Calculated properties

According to B2GP-PLYP-D3(BJ)//ωB97X-D3(BJ), the gas-phase dissociative electron attachment e⁻ + Te(OH)(OEt) → Te(OH) + OEt⁻ (remark: not checked against measurements) has a thermochemical onset at 0 K of 0.77 eV.
According to B2GP-PLYP-D3(BJ)//ωB97X-D3(BJ), the gas-phase electron-impact dissociative ionization e + SOCl → SO⁺ + Cl + 2e (remark: not checked against measurements) has a thermochemical onset at 0 K of 12.53 eV.
According to r²SCAN-D4//ωB97X-D3(BJ), the gas-phase dissociative ionization e⁻ + BH2(OH2) → BH(OH2) + H⁺ + 2 e⁻ (remark: not checked against measurements; a structure keeps a stray imaginary mode; the neutral has a lower form) has a thermochemical onset at 0 K of 17.66 eV.
According to PBE0-D3(BJ)//ωB97X-D3(BJ), the gas-phase ion-pair formation e⁻ + TiCl4(SMe2) → TiCl3(SMe2)⁺ + Cl⁻ + e⁻ (remark: not checked against measurements) has a thermochemical onset at 0 K of 6.89 eV.
At the B2GP-PLYP-D3(BJ)//ωB97X-D3(BJ) level, the gas-phase ion-pair formation e⁻ + Mo(tBu)F5 → MoF5⁻ + tBu⁺ + e⁻ (remark: not checked against measurements) shows a thermochemical onset at 0 K of 4.54 eV.
At the B2GP-PLYP-D3(BJ)//ωB97X-D3(BJ) level, the gas-phase dissociative electron attachment e⁻ + SiCpH3 → SiH3 + Cp⁻ (remark: not checked against measurements) shows a thermochemical onset at 0 K of 1.16 eV.
According to r²SCAN-D4//ωB97X-D3(BJ), the gas-phase dissociative electron attachment e⁻ + 4-MeC6H4NH2 → C7H7⁻ (SMILES Cc1cc[c]cc1) + NH2 (parent molecule: 4-methylaniline) (remark: not checked against measurements) has a thermochemical onset at 0 K of 3.34 eV.
At the PBE0-D3(BJ)//ωB97X-D3(BJ) level, the gas-phase dissociative ionization e⁻ + GeH3(iBu) → GeH3⁺ + iBu + 2 e⁻ (remark: not checked against measurements) shows a thermochemical onset at 0 K of 11.11 eV.
According to ωB97M-V//ωB97X-D3(BJ), the gas-phase ion-pair formation e⁻ + iBu → iPr⁺ + CH2⁻ + e⁻ (parent molecule: isobutyl radical) (remark: not checked against measurements) has a thermochemical onset at 0 K of 10.68 eV.
According to PBE0-D3(BJ)//ωB97X-D3(BJ), the gas-phase dissociative electron attachment e⁻ + SnMe3(OiPr) → SnMe3⁻ + OiPr (remark: not checked against measurements) has a thermochemical onset at 0 K of 1.92 eV.
According to r²SCAN-D4//ωB97X-D3(BJ), the gas-phase dissociative electron attachment e⁻ + TaCl2(NMe2) → TaCl(NMe2)⁻ + Cl (remark: not checked against measurements; a ground state's spin is unsure) has a thermochemical onset at 0 K of 4.46 eV.
According to r²SCAN-D4//ωB97X-D3(BJ), the gas-phase dissociative electron attachment e⁻ + Zr(CH2Ph)Cl3 → ZrCl3 + CH2Ph⁻ (remark: not checked against measurements) has a thermochemical onset at 0 K of 1.75 eV.
According to B2GP-PLYP-D3(BJ)//ωB97X-D3(BJ), the gas-phase dissociative ionization e⁻ + ZrOCl → ZrO + Cl⁺ + 2 e⁻ (remark: not checked against measurements; a ground state's spin is unsure) has a thermochemical onset at 0 K of 17.74 eV.
At the r²SCAN-D4//ωB97X-D3(BJ) level, the gas-phase dissociative electron attachment e⁻ + PFCl2 → PFCl⁻ + Cl (remark: not checked against measurements) shows a thermochemical onset at 0 K of 2.43 eV.
According to PBE0-D3(BJ)//ωB97X-D3(BJ), the gas-phase dissociative ionization e⁻ + SeCl(OEt) → SeCl⁺ + OEt + 2 e⁻ (remark: not checked against measurements; a structure keeps a stray imaginary mode) has a thermochemical onset at 0 K of 11.47 eV.
At the r²SCAN-D4//ωB97X-D3(BJ) level, the gas-phase ion-pair formation e⁻ + OsF5 → OsF4⁺ + F⁻ + e⁻ (remark: not checked against measurements; a ground state's spin is unsure) shows a thermochemical onset at 0 K of 10.96 eV.
According to PBE0-D3(BJ)//ωB97X-D3(BJ), the gas-phase dissociative electron attachment e⁻ + SiCl2(OEt) → SiCl2⁻ + OEt (remark: not checked against measurements; a structure keeps a stray imaginary mode) has a thermochemical onset at 0 K of 1.69 eV.
At the CCSD(T)//ωB97X-D3(BJ) level, the gas-phase ion-pair formation e⁻ + ZnH(iPr) → ZnH⁻ + iPr⁺ + e⁻ (remark: not checked against measurements) shows a thermochemical onset at 0 K of 9.42 eV.
At the B2GP-PLYP-D3(BJ)//ωB97X-D3(BJ) level, the gas-phase electron-impact dissociative ionization e + SeO(OH)2 → Se(OH)2⁺ + O + 2e (remark: not checked against measurements) shows a thermochemical onset at 0 K of 12.79 eV.
According to B2GP-PLYP-D3(BJ)//ωB97X-D3(BJ), the gas-phase dissociative ionization e⁻ + MnCpF → MnF + Cp⁺ + 2 e⁻ (remark: not checked against measurements) has a thermochemical onset at 0 K of 11.48 eV.
According to B2GP-PLYP-D3(BJ)//ωB97X-D3(BJ), the gas-phase dissociative electron attachment e⁻ + Si2HCl5 → Si(SiCl3)Cl2⁻ + H (parent molecule: pentachlorodisilane) (remark: not checked against measurements) has a thermochemical onset at 0 K of 0.59 eV.
At the B2GP-PLYP-D3(BJ)//ωB97X-D3(BJ) level, the gas-phase dissociative electron attachment e⁻ + MgCl(NHtBu) → Mg(NHtBu)⁻ + Cl (remark: not checked against measurements) shows a thermochemical onset at 0 K of 3.81 eV.
At the PBE0-D3(BJ)//ωB97X-D3(BJ) level, the fragmentation of gaseous PH2(NCO) into PH2 and NCO⁻ upon electron capture (remark: not checked against measurements) shows a thermochemical onset at 0 K of 0.13 eV.
According to B2GP-PLYP-D3(BJ)//ωB97X-D3(BJ), the gas-phase dissociative ionization e⁻ + BCl3(NHMe2) → BCl2(NHMe2) + Cl⁺ + 2 e⁻ (remark: not checked against measurements) has a thermochemical onset at 0 K of 17.80 eV.
At the ωB97M-V//ωB97X-D3(BJ) level, the gas-phase dissociative ionization e⁻ + CF3COF → CF2CFO + F⁺ + 2 e⁻ (parent molecule: trifluoroacetyl fluoride) shows a thermochemical onset at 0 K of 22.35 eV.
At the B2GP-PLYP-D3(BJ)//ωB97X-D3(BJ) level, the electron-attachment-induced fragmentation of vapor-phase LaI2(OH) into LaI(OH)⁻ and neutral I (remark: not checked against measurements) shows a thermochemical onset at 0 K of 2.96 eV.
According to B2GP-PLYP-D3(BJ)//ωB97X-D3(BJ), the gas-phase dissociative electron attachment e⁻ + TeMe(CF3) → TeMe⁻ + CF3 (remark: not checked against measurements) has a thermochemical onset at 0 K of 0.56 eV.
At the r²SCAN-D4//ωB97X-D3(BJ) level, the electron-attachment-induced fragmentation of vapor-phase SiHClI into SiHCl⁻ and neutral I (remark: not checked against measurements) shows a thermochemical onset at 0 K of 0.88 eV.
At the ωB97M-V//ωB97X-D3(BJ) level, the gas-phase dissociative ionization e⁻ + Co(OMe) → Co + OCH3⁺ (rearranged) + 2 e⁻ (remark: not checked against measurements; a ground state's spin is unsure; spin-contaminated) shows a thermochemical onset at 0 K of 10.27 eV.
According to PBE0-D3(BJ)//ωB97X-D3(BJ), the gas-phase dissociative ionization e⁻ + Zr(NH2)(NMe2) → Zr(NMe2)⁺ (rearranged) + NH2 + 2 e⁻ (remark: not checked against measurements; a ground state's spin is unsure) has a thermochemical onset at 0 K of 9.83 eV.
According to B2GP-PLYP-D3(BJ)//ωB97X-D3(BJ), the gas-phase dissociative ionization e⁻ + Nb(NtBu)(NEt2) → Nb(NtBu) + NEt2⁺ (rearranged) + 2 e⁻ (remark: not checked against measurements; a ground state's spin is unsure) has a thermochemical onset at 0 K of 8.52 eV.
At the ωB97M-V//ωB97X-D3(BJ) level, the gas-phase electron-impact dissociative ionization TaF2Cl2 + e⁻ → F⁺ + TaFCl2 + 2e⁻ (remark: not checked against measurements; a ground state's spin is unsure; spin-contaminated) shows a thermochemical onset at 0 K of 23.20 eV.